First-principles data

DFT (PBE) gives W3GeSi5 (space group Fmm2) (at 12 GPa) a D(E) averaged from about 0.2 eV below to about 0.2 eV above EF of 0.091 states/eV per atom.

DFT (PBEsol) gives Cd2GaNbO6 (cadmium gallium niobium oxide) (space group P4/mmm, no. 123) (lattice fixed to that of Pb2GaNbO6) (remark: doubtful) a D(E) averaged from about 0.2 eV below to about 0.2 eV above EF of 0.040 states/eV per atom.

DFT-LDA predicts that Ti2S3Se (space group P3m1, no. 156) (remark: doubtful) has a D(E) averaged from about 0.2 eV below to about 0.2 eV above EF of 0.360 states/eV per atom.

DFT (PBEsol) predicts that HfZrC2 (hafnium zirconium carbide) (space group R-3m, no. 166) (ε_biax = +2.4% in the (11-20) plane) has a D(E) averaged from about 0.2 eV below to about 0.2 eV above EF of 0.151 states/eV per atom, an avg. Fermi velocity vF of 5.915 10⁵ m/s, an elastic strain energy of 23.04 meV per atom and a half-trace of the in-plane stress tensor (compression negative) of 11.92 GPa.

r2SCAN meta-GGA gives fcc indium metal a D(E) averaged from about 0.2 eV below to about 0.2 eV above EF of 0.442 states/eV per atom and an avg. Fermi velocity vF of 15.02 10⁵ m/s.

DFT (PBE) gives Ni3Sn2Sb2 (nickel tin antimonide) (space group Cm, no. 8) (ε_biax = -2% in the (001) plane) a D(E) averaged from about 0.2 eV below to about 0.2 eV above EF of 0.388 states/eV per atom.

GFN1-xTB (tight binding) gives a sheet of NbMo2S3Se3 (+2% biaxial strain in its plane) a D(E) averaged from about 0.2 eV below to about 0.2 eV above EF of 0.723 states/eV per atom, an elastic strain energy of 6.561 meV per atom and a mean normal membrane stress (tension positive) of 1.652 N/m.

DFT (PBE) gives a two-dimensional structure of cupric chloride (isotropic in-plane strain of +0.5%) (remark: doubtful) a D(E) averaged from about 0.2 eV below to about 0.2 eV above EF of 1.041 states/eV per atom.

DFT (PBE) predicts that ZrWTe8 (zirconium tungsten telluride) (space group P422, no. 89) (ε_biax = -1% in the (110) plane) has a D(E) averaged from about 0.2 eV below to about 0.2 eV above EF of 0.281 states/eV per atom.

PBEsol+SOC predicts that L12 Pt3In (space group Pm-3m) has a D(E) averaged from about 0.2 eV below to about 0.2 eV above EF of 0.697 states/eV per atom and an avg. Fermi velocity vF of 3.461 10⁵ m/s.

PW91 gives HfN (space group P63/mmc) (+2.4% uniaxial strain along [0001]) a D(E) averaged from about 0.2 eV below to about 0.2 eV above EF of 0.281 states/eV per atom.

DFT (PBEsol) predicts that Zr3Ti2N5 (zirconium titanium nitride) (space group I4/mmm, no. 139) has a D(E) averaged from about 0.2 eV below to about 0.2 eV above EF of 0.392 states/eV per atom.